Calculated properties

When the etch step (*N)2(*NH)Si(CH3) + HF(g) → (*N)2SiF(CH3)···*NH2 (HF adding across the Si-N back bond (to *NH)) on β-Si3N4(0001) slab capped with 6.0 NH2/nm² and 6.0 NH/nm² (1.50 nm² surface cell) is calculated with HSE06-D3(BJ)//r2SCAN+rVV10 (remark: not checked against measurements), the ΔE_ads prior to reaction (< 0 when bound) is -0.72 eV, the relative energy of the product (separated reactants = 0) is 0.63 eV and the energy change on forming the product from the separated reactants at the most favourable site identified is 0.56 eV.
We ran rev-vdW-DF2//r2SCAN+rVV10 on the reaction SiCl2(g) + H* → SiHCl2* (insertion in a surface bond) at a surface Si atom on Si(001)-(2×1)-H surface (2.36 nm² surface cell) (remark: not checked against measurements) and found that its adsorption energy of the reactant before it reacts (negative values mean binding) is -0.56 eV and its product energy referenced to the separated reactants is -1.74 eV.
When the etch step *Hf + *OH + HF(g) → *Hf-F + H2O(g) (HF turning OH into H2O) on hydroxylated monoclinic HfO2(001) with a bridging OH coverage of 7.6 per nm² (1.06 nm² surface cell) is calculated with r2SCAN+rVV10 (remark: not checked against measurements), the ΔE_ads before reaction (negative if bound) is -0.79 eV, the net reaction energy including product desorption, relative to the separated reactants is -0.24 eV, the ΔE_rxn (separated reactants → separated products, most favourable site found) is -0.46 eV and the reaction energy with products still adsorbed, relative to the separated reactants is -0.91 eV.
We ran ωB97M-V//r2SCAN+rVV10 with a CCSD(T) cluster correction on the reaction H2O(g) → OH* + H* (dissociative adsorption) at the two atoms of one dimer (bare Ge and bare Ge) on otherwise H-passivated Si(001)-2×1 surface (2.36 nm² surface cell) (remark: not checked against measurements) and found that its adsorption energy of the reactant before it reacts (negative values mean binding) is -0.56 eV and its product energy referenced to the separated reactants is -1.49 eV.
When the reaction O-SiMe3* + AlCl3 → O-AlCl2* + SiMe3Cl (inhibitor's displacement; following O-H* + SiMe3(NMe2) → O-SiMe3* + HNMe2; the grafted Si is bonded to one O of the surface) on α-cristobalite SiO2(101) with single silanols (one OH per surface Si) at 4.9 per nm² (1.63 nm² surface cell) is calculated with HSE06-D3(BJ)//r2SCAN+rVV10 (remark: not checked against measurements), the adsorption energy of the reactant before it reacts (negative values mean binding) is -1.72 eV and the reaction energy ΔE, separated reactants → separated products, at the most favorable site found is -0.90 eV.
When the etch step (*Ge)3GeF + H2O(g) → (*Ge)2GeF(OH) + *GeH (H2O breaking the Ge-Ge back bond) on Ge(111) with a monolayer of H (one on each outermost Ge atom) (1.25 nm² surface cell) is calculated with RPBE//r2SCAN+rVV10 (remark: not checked against measurements), the ΔE_ads prior to reaction (< 0 when bound) is -0.06 eV and the relative energy of the product (separated reactants = 0) is 1.09 eV.
We ran rev-vdW-DF2//r2SCAN+rVV10 on the reaction N-TiCl3* + NH3 → N-TiCl2(NH2)* + HCl (co-reactant's ligand exchange; following N-H* + TiCl4 → N-TiCl3* + HCl; the grafted Ti is bonded to one N and two NH of the surface) on TiN(111), with a full layer of NH in the places of the next N (0.93 nm² cell) (remark: not checked against measurements) and found that its adsorption energy of the reactant before it reacts (negative values mean binding) is -0.63 eV, its overall reaction energy, from separated reactants to separated products is 1.05 eV, its reaction energy ΔE, separated reactants → separated products, at the most favorable site found is 0.93 eV, its energy change from separated reactants to products still adsorbed on the surface is 0.82 eV and its desorption energy of the gaseous product is 0.22 eV.
When the ligand transfer Cl* + HCOOH → HCOO* + HCl, which hands HCOO to a top Mg atom (originally bonded to 5 Cl) on MgCl2 (10-14) (1.56 nm² surface cell) is calculated with rev-vdW-DF2//r2SCAN+rVV10 (remark: not checked against measurements), the ΔE_ads before reaction (negative if bound) is -0.97 eV, the net reaction energy including product desorption, relative to the separated reactants is 0.03 eV, the reaction energy with products still adsorbed, relative to the separated reactants is -0.28 eV, the product desorption energy is 0.30 eV and the ΔE_rxn (separated reactants → separated products, lowest-energy surface configuration found) is -0.13 eV.
We ran rev-vdW-DF2//r2SCAN+rVV10 on the reaction N2(g) → N2* (addition to dangling bonds; one N atom bonds to each site) at an atom of a step's edge and the lower terrace's nearest (bare Si and bare C) on otherwise H-terminated 4H-SiC(000-1) with bilayer steps (2.62 nm² surface cell) (remark: not checked against measurements; one of the step's bonds has already formed) and found that its adsorption energy of the reactant before it reacts (negative values mean binding) is -0.44 eV.
We ran RPBE//r2SCAN+rVV10 on the reaction Si2H6(g) → SiH3* + SiH3* (dissociative adsorption) at the two atoms of one dimer (bare Si and bare Si) on Si0.25Ge0.75(001)-2×1 with co-adsorbed H on surrounding sites (2.51 nm² surface cell) (remark: not checked against measurements; one random arrangement of the alloy) and found that its adsorption energy of the reactant before it reacts (negative values mean binding) is 0.15 eV and its product energy referenced to the separated reactants is -1.84 eV.
When the reaction BH3(g) → BH2* + H* (dissociative adsorption) at the two atoms of one dimer (bare Si and bare Si) on bare Si(001)-2×1 surface with one Sb atom occupying the closest equivalent top-layer position that has no bond to the site (2.36 nm² surface cell) is calculated with rev-vdW-DF2//r2SCAN+rVV10 (remark: not checked against measurements), the adsorption energy of the reactant before it reacts (negative values mean binding) is -1.99 eV and the product energy referenced to the separated reactants is -1.97 eV.
When the reaction O-H* + Hf(NEtMe)4 → O-Hf(NEtMe)3* + HNEtMe (first ligand exchange) on hydroxylated α-Al2O3(0001), with 5.1 terminal OH and 5.1 bridging OH per nm² (1.37 nm² surface cell) is calculated with RPBE//r2SCAN+rVV10 (remark: not checked against measurements), the adsorption energy of the reactant before it reacts (negative values mean binding) is 0.60 eV, the overall reaction energy, from separated reactants to separated products is -0.50 eV, the reaction energy ΔE, separated reactants → separated products, at the most favorable site found is -0.63 eV, the energy change from separated reactants to products still adsorbed on the surface is 0.33 eV and the desorption energy of the gaseous product is -0.83 eV.
We ran rev-vdW-DF2//r2SCAN+rVV10 on the reaction In(CH3)3(g) + H* → In(CH3)2* + CH4(g) (exchange with a surface group; the molecule's C atom bonds to the surface group's H atom, and the rest of the molecule stays on the surface) at a surface N adatom on H-covered InN(0001)-(2×2) surface with N adatoms (1.30 nm² surface cell) (remark: not checked against measurements) and found that its adsorption energy of the reactant before it reacts (negative values mean binding) is -0.47 eV, its overall reaction energy, from separated reactants to separated products is -0.78 eV, its energy change from separated reactants to products still adsorbed on the surface is -0.98 eV and its desorption energy of the gaseous product is 0.20 eV.
When the reaction B2H6(g) → BH3* + BH3(g) (dissociative adsorption) at the two atoms of one dimer (bare Ge and bare Ge) on hydrogen-covered Si0.75Ge0.25 (001) surface with 2×1 periodicity, apart from the reaction site, with in-plane lattice constrained to silicon (ε = −1.0%) (2.36 nm² surface cell) is calculated with rev-vdW-DF2//r2SCAN+rVV10 (remark: not checked against measurements; one random arrangement of the alloy), the adsorption energy of the reactant before it reacts (negative values mean binding) is -0.28 eV and the overall reaction energy, from separated reactants to separated products is 0.70 eV.
When the etch step HF(g) → F (on 1 Al) + H (on 1 Al and 2 Ru) (HF breaking its H-F bond) on bare RuAl(110) (1.00 nm² cell) is calculated with RPBE//r2SCAN+rVV10 (remark: not checked against measurements; its electronic state is in doubt; r2SCAN+rVV10's magnetism here may be an artefact), the ΔE_ads before reaction (negative if bound) is -0.02 eV and the energy of reaction, separated reactants to product is -1.01 eV.
When the ligand transfer O* + Hhfac → O-H* + hfac*, which hands hfac to a top Cu atom (originally bonded to 3 O) on bare CuO(111) (1.39 nm² cell) is calculated with HSE06-D3(BJ)//r2SCAN+rVV10 (remark: not checked against measurements; r2SCAN+rVV10 distorts this crystal's cell), the ΔE_ads before reaction (negative if bound) is -0.88 eV, the energy of reaction, separated reactants to product is -2.23 eV and the reaction energy (from the separated reactants to the product, in the surface's lowest form found) is -2.31 eV.
We ran HSE06-D3(BJ)//r2SCAN+rVV10 on the etch step HCl(g) → Cl (on 1 Ti) + H (on 1 O) (HCl splitting its H-Cl bond, starting over Ti and O) on anatase TiO2(001) with 4.7 terminal OH groups per nm², hydroxylated (1.28 nm² surface cell) (remark: not checked against measurements) and found that its ΔE_ads before reaction (negative if bound) is -0.32 eV and its energy of reaction, separated reactants to product is -0.46 eV.
We ran RPBE//r2SCAN+rVV10 on the etch step CHF3(g) → CHF2 (on 1 Rh) + F (on 1 Rh) (CHF3 breaking its C-F bond) on bare Rh(111) (0.99 nm² cell) (remark: not checked against measurements; its electronic state is in doubt; r2SCAN+rVV10's magnetism here may be an artefact) and found that its ΔE_ads before reaction (negative if bound) is 0.23 eV and its energy of reaction, separated reactants to product is 0.62 eV.
We ran RPBE//r2SCAN+rVV10 on the ligand transfer F* + Hhfac → hfac* + HF, which hands hfac to a top Ga atom (originally bonded to 3 F and 2 O) on fluorinated beta-Ga2O3(010), 11.6 F/nm² (1.37 nm² surface cell) (remark: not checked against measurements; the surface is metastable, as it has a lower form) and found that its ΔE_ads before reaction (negative if bound) is -0.03 eV, its net reaction energy including product desorption, relative to the separated reactants is 0.51 eV, its reaction energy with products still adsorbed, relative to the separated reactants is 0.47 eV, its product desorption energy is 0.04 eV and its ΔE_rxn (separated reactants → separated products, lowest-energy surface configuration found) is 0.51 eV.
When the reaction SiH4(g) → SiH3* + H* (dissociative adsorption) at the two atoms of one dimer (bare Si and bare Si) on clean Si(001)-2×1, with one P atom just under the site (2.36 nm² cell) is calculated with rev-vdW-DF2//r2SCAN+rVV10 (remark: not checked against measurements), the adsorption energy of the reactant before it reacts (negative values mean binding) is -0.29 eV and the product energy referenced to the separated reactants is -2.05 eV.
When the etch step CH3F(g) → CH3 (on 1 N) + F (on 1 Ga) (CH3F breaking its C-F bond) on clean GaN(10-10) surface (0.99 nm² surface cell) is calculated with rev-vdW-DF2//r2SCAN+rVV10 (remark: not checked against measurements), the ΔE_ads prior to reaction (< 0 when bound) is -0.53 eV and the relative energy of the product (separated reactants = 0) is -2.70 eV.